First-principles data

At the r²SCAN level, W2CoRh (I4/mmm) shows a width of the energy range where the principal components of Re ε differ in sign of 0.00 eV and an average interband ε₂ between 800 and 2500 nm of 49. At the r²SCAN level, YRh3P2 (C2/m) shows a n(Y 4d) per atom summed over filled states of 2.1, a centre of gravity of the occupied Y 4d states with respect to the Fermi energy of -3.25 eV, a n(Rh 4d) per atom summed over filled states of 8.3, a centre of gravity of the occupied Rh 4d states with respect to the Fermi energy of -3.23 eV, a n(P 3p) per atom summed over filled states of 3.5 and a centre of gravity of the occupied P 3p states with respect to the Fermi energy of -5.11 eV.